{"compound": "fluorinated wurtzite ZnO(10-10) with 11.9 F per nm²", "system": "surface Zn atom (bonded to 3 F and O, and to Cl of the adsorbate; 1.4 Å below the adsorbate-free surface's top heavy atom) beside intact adsorbed HfCl4, surface coverage 0.75 nm⁻²", "method": "HSE06 ΔSCF on r2SCAN+rVV10 geometries", "remark": "its lab check passed, but had no case like this; the surface is metastable, as it has a lower form; at best metastable, as a reacted form is lower; a bond of the surface opens", "ΔBE(Zn 2p3/2) vs. the substrate peak [eV]": 0.47}